At the r2SCAN+U level, the (001) surface of MnAlF5 (Cmcm) (ending in half a plane of Mn over 2 F) shows an outer atoms move out from slab middle (Mn) of -1.48 Å.

At the r²SCAN level, the (001) face of Ca₂Cu₂Ga (Immm) (outermost layer Ca, subsurface Cu₂Ga) shows an outer atoms move out from slab middle (Ca) of -0.11 Å.

According to r²SCAN, the (111) face of L12 HfRh₃ (outermost layer HfRh₃, subsurface HfRh₃) has an outer atoms move out from slab middle (Rh) of -0.05 Å and an outer atoms move out from slab middle (Hf) of -0.11 Å.

At the r2SCAN+U level, the (101̄) face of CaCo₃(P₂O₇)₂ (P2₁/c) (outermost layer half a plane of O, subsurface Co, O (out of PO), O, P (out of PO), half a plane of O and O) shows an outer atoms move out from slab middle (O) of 0.17 Å.

At the r²SCAN level, the (001) surface of MnAlGe (Pnma) (ending in Al over Ge) shows an outer atoms move out from slab middle (Al) of -0.02 Å.

According to r2SCAN+rVV10, the (100) face of C₈H₈DyNO₉ (P1̄) (outermost layer H (out of HO), subsurface H, H, O (out of HO) and CH) has an outer atoms move out from slab middle (H) of -0.24 Å.

At the r²SCAN level, the (001) surface of KNa2P3O9 (P-1) (ending in O over 2 O) shows an outer atoms move out from slab middle (O) of -0.12 Å.

At the r²SCAN level, the (213̄4) face of Y₆SbO₁₂ (R3̄) (outermost layer YO₃, subsurface Y₄SbO₆) shows an outer atoms move out from slab middle (Y) of -0.17 Å.